## V(110)/Ti-terminated Ti5Si3(10−11)
r2SCAN+rVV10 results
work of separation: 4.28 J/m²
work of adhesion (at most twice the metal's surface energy): 4.28 J/m²
contact angle: 62 degrees
spacing: 1.64 Å

## InAlAs (18.75% In)/InGaAs (31.25% In) heterostructure on InP(001)
HSE06+SOC results
electron barrier from the first layer into the second: -0.740 eV
hole barrier from the first layer into the second: -0.425 eV
computed first layer's gap: 1.753 eV
computed second layer's gap: 0.589 eV

## α-Ga2O3(11-20)–ZrSi interface
r2SCAN with HSE06 band edges results
remark: this method failed its lab check
electron barrier: 0.43 eV
hole barrier: 4.20 eV

## Pm-3m HoRh(110) on Cmcm ZrTe5(010)
r2SCAN+rVV10 results
work of separation: 1.45 J/m²
shortest distance across: 2.52 Å
contact potential: -0.79 eV

## Mo0.75W0.25S2/MoTeSe bilayer
r2SCAN+rVV10 with HSE06 band edges results
remark: this method failed a lab check: barrier for holes
hole barrier from the lower sheet into the upper: 0.392 eV

## I4/m Ti5Te4(110) on R-3c AlF3(11-20)
r2SCAN+rVV10 with HSE06 band edges results
remark: this method failed a lab check: a barrier's change between two metals on one substrate
electron barrier: 0.86 eV
hole barrier: 9.88 eV

## WTe2/PtSeTe bilayer
HSE06 with r2SCAN's spin-orbit shift results
computed lower sheet's gap: 1.131 eV
computed upper sheet's gap: 1.139 eV

## largely disordered Tl3Hf on amorphous ZrO2
r2SCAN results
remark: a learned potential made the glass
work function of the parted electrode: 3.624 eV
unrelaxed work of separation: 1.410 J/m²